First-principles data

Na2Ca3Si3O10 (C2/c, #15), T = 300 K / r²SCAN / lattice thermal conductivity: 4.2 W m⁻¹ K⁻¹ / isotope-pure lattice thermal conductivity (LTC): 4.2 W m⁻¹ K⁻¹ / lattice thermal conductivity κ_L for 100 nm grains: 3.1 W m⁻¹ K⁻¹ / lattice thermal diffusivity: 1.9 mm²/s / volumetric heat capacity at constant volume: 2.24 MJ/(m³ K) / specific-heat-weighted anharmonic phonon linewidth in percent of frequency: 2.0